First-principles data

* 3C-SiC (F-43m), Ni on Si's site, 3C polytype, charge 0, spin 1, about Cs symmetry, nucleus: C with 4 Si at 1.88 to 1.89 Å, 4.76 Å from the atom with the most spin, mean of 2 alike: HSE smallest-magnitude principal value of the ¹³C hyperfine tensor 3.86 MHz, middle principal component of the carbon-13 HFC tensor (ordered by magnitude) 3.89 MHz, A(¹³C) principal value (largest in magnitude) 6.97 MHz, core-polarization contribution to the ¹³C isotropic hyperfine coupling constant -0.91 MHz